First-principles data

Q: What does HSE06+D3(BJ) give for a vacancy on a W site near the interface of amorphous HfO2 on monolayer WS2 (3.1 Å into the monolayer WS2 from interface 2, at a site bonded to 6 S) (remark: one site in one model; includes a wider rearrangement of the stack; not converged with the cell's size; this method missed its lab check; includes rebonding)?
A: The vertical +3→+2 CTL above the VBM of 1L WS2 is 0.37 eV, the reorganization energy in the final charge state, q = +3 → +2 is 0.01 eV, the vertical +2→+3 CTL above the VBM of 1L WS2 is -0.33 eV, the reorganization energy in the final charge state, q = +2 → +3 is 0.68 eV and the ΔQ (+3/+2) is 11.3 amu^½ Å.